First-principles data

## CuPt-ordered InGaP$_{2}$
HSE06@PBE results
calculated bandgap energy: 1.45 eV
measured: band gap = 1.8 eV (CuPt-ordered, 298 K, approximate, spontaneously ordered sample)

## (100)-oriented PtPdSi$_{2}$ surface [Pmn2$_{1}$], film thickness 7.1 Å
r²SCAN results
remark: doubtful: it includes the strain energy of another functional's geometry
E$_{surf}$: 1.51 J/m²